Calculated properties

r2SCAN predicts that the neutral point defect Ti_i in Zr2TiN (Immm) (calculated in a cell of 36 atoms) has a maximum change in position of a host atom of 0.977 Å.

r2SCAN predicts that the neutral point defect C_i in IrPd3Ni4Si8 (Cm) (calculated in a cell of 32 atoms) has a maximum change in position of a host atom of 0.259 Å.

r2SCAN predicts that the neutral point defect H_i in VMo2 (I4/mmm) (calculated in a cell of 27 atoms) has a maximum change in position of a host atom of 0.083 Å.

r2SCAN predicts that a neutral Sn vacancy (site 5 of 7) in Sn7Si9 (Cm) (48-atom cell) has a maximum change in position of a host atom of 2.108 Å.